| Formula | Space group | Case | Functional | Density of states within about 0.4 eV of the Fermi level [states/eV per atom] |
|---|---|---|---|---|
| tetragonal Ca$_3$Hf$_3$Sn$_2$C$_2$ | P-4m2, tetragonal | point defect $\mathrm{Ta_{Hf}}$ (site 1 of 2), 8.33% Ta substitution | PBEsol | 0.478 |
| monoclinic Mo$_2$Pt$_4$NiSi$_5$ | Pm, monoclinic | - | AM05 | 0.466 |
| orthorhombic TiIrO$_4$ | Cmmm, orthorhombic | point defect $\mathrm{N_{O}}$ (next to 1 Ir and 2 Ti), sublattice concentration 1/16 | PBEsol | 0.394 |
| Nb4SiGe2Sn3 | Imm2 | - | SCAN | 0.578 |